Simulation summary

crystal	symmetry	case	method	remark	vacancy–solute binding energy, positive for attraction [eV]
Ta2C	P-3m1	In migration by the vacancy mechanism, on Ta's site, paired with a vacancy of Ta	PBEsol on r2SCAN geometries	not checked against measurements	1.05
TiSi2	Cmcm	Mn migration by the vacancy mechanism, on Ti's site, paired with a vacancy of Ti, axes a < c < b	PBEsol on r2SCAN geometries	not checked against measurements	0.04
Ti5Si3	P63/mcm	Y migration by the vacancy mechanism, on Ti's site, paired with a vacancy of Ti	RPBE on r2SCAN geometries	not checked against measurements	0.04
IrAl	#221	vacancy-mediated migration of cobalt, occupying the Al lattice site, associated with a missing Al atom	optB86b-vdW on r2SCAN geometries	not checked against measurements	-0.18
iridium monosilicide	#62	vacancy-mediated migration of zinc, substitutional on the Si site, paired with a Si vacancy, b < a < c setting	r2SCAN meta-GGA	not checked against measurements	0.23
tantalum nitride	#187	vacancy-mediated migration of iron, occupying the N lattice site, associated with a missing N atom	RPBE on r2SCAN geometries	not checked against measurements; may not be converged with the cell's size	2.48
Pd2Si	P-62m	Al migration by the vacancy mechanism, on Pd's site, paired with a vacancy of Pd	optB86b-vdW on r2SCAN geometries	not checked against measurements	0.17
niobium disilicide	#180	vacancy-mediated migration of calcium, occupying the Si lattice site, associated with a missing Si atom	r2SCAN meta-GGA	not checked against measurements	1.48